Simulation summary

| Compound | Symmetry | System | Theory | Seebeck coefficient at 600 K (doping 1e+18 per cm³) [μV/K] | Seebeck coefficient at 600 K (doping 1e+19 per cm³) [μV/K] | Seebeck coefficient at 600 K (doping 1e+20 per cm³) [μV/K] | Seebeck coefficient at 600 K (doping 1e+21 per cm³) [μV/K] |
|---|---|---|---|---|---|---|---|
| Mg3Se2S | Cc | holes | r²SCAN + spin-orbit coupling | 733 | 535 | 339 | 154 |